DFT results

## acetylacetone (enol) adsorbed on bare CoSi2(111), ending in a Si-Co-Si trilayer, molecular adsorption, coverage 0.91 nm⁻²
vdW-DF2 results
shortest O_ads–Si_surf bond distance: 1.71 angstrom